Computed values

formula  functional  remark  log10 of the forward rate constant in s⁻¹ (200 °C, per site at unit coverages)  log10 of the forward rate constant in s⁻¹ (300 °C, per site at unit coverages)  log10 of the forward rate constant in s⁻¹ (400 °C, per site at unit coverages)  log10 of the backward rate constant in s⁻¹ (300 °C, per site at unit coverages)
*CH3C(CH3)O + *O → *CH3C(CH2)O + *OH on Ru(0001)  harmonic transition-state theory on r2SCAN+rVV10//rev-vdW-DF2  the same calculation in rev-vdW-DF2 missed its lab check on barriers; the barrier may be too low, as DFT didn't follow the whole path  3.3  5.1  6.4  5.3